Calculated properties

Task: estimate the PBE+D3(BJ) result for a V(Te) (q = 0) center in CdI2-type iridium ditelluride (27-atom host supercell).
Answer: N(E) within ~0.4 eV of EF 0.539 states/eV per atom

Task: estimate the SCAN result for Co substituting for Ni in PdNi (R-3m) (1 in 16).
Answer: N(E) within ~0.4 eV of EF 0.499 states/eV per atom, near-EF spin polarization -32.21 %, total magnetization of the cell 19.15 μB and largest atomic spin magnetic moment 2.065 μB

Q: What does LAK give for a neutral Ir vacancy in TiIrO4 (P-421m) (24-atom cell)?
A: The N(E) within ~0.4 eV of EF is 0.447 states/eV per atom.

Task: estimate the r2SCAN result for a Se(P) center in Ba1 Ir2 P2 (I4/mmm) (substituted fraction x = 1/10).
Answer: N(E) within ~0.4 eV of EF 0.374 states/eV per atom